tetragonal ZnO (zinc oxide) (space group No. 136) by PBEsol+D3 => arithmetic mean of the Voigt and Reuss shear moduli 28.39 GPa, Young's modulus (Voigt–Reuss–Hill average) 79.82 GPa, c11 146.2 GPa, c12 121.3 GPa, c13 141.1 GPa [experiment: ZnO (P63mc): Young's modulus 125 GPa (polycrystal, 298 K); ZnO (zincite, P63mc): shear modulus 44.2 GPa (polycrystal, 298 K, 99% dense, ultrasonic interferometry)]
orthorhombic W2TeO9 (space group No. 65) by PET-OMat-S (machine-learned potential) => arithmetic mean of the Voigt and Reuss shear moduli 108.7 GPa, Young's modulus (Voigt–Reuss–Hill average) 264.9 GPa, Poisson's ratio (Voigt–Reuss–Hill average) 0.219, isotropic aggregate VP 7.249 km s⁻¹, polycrystalline shear wave velocity 4.347 km s⁻¹, Debye temperature from elastic wave velocities 575.7 K
orthorhombic ordered InP0.5As0.5 (space group No. 31) by PBEsol => arithmetic mean of the Voigt and Reuss shear moduli 28.57 GPa, Young's modulus (Voigt–Reuss–Hill average) 73.99 GPa, Poisson's ratio (Voigt–Reuss–Hill average) 0.295, calculated Vickers hardness (empirical relation) 4.314 GPa, isotropic aggregate VP 4.344 km s⁻¹, polycrystalline shear wave velocity 2.343 km s⁻¹
tetragonal Hg3S2Se (space group No. 119), at the lattice parameters of Cd3S2Se by LDA (remark: doubtful) => arithmetic mean of the Voigt and Reuss shear moduli 13.35 GPa, Young's modulus (Voigt–Reuss–Hill average) 37.60 GPa, c11 93.26 GPa, c12 47.95 GPa, c13 62.92 GPa, c33 76.80 GPa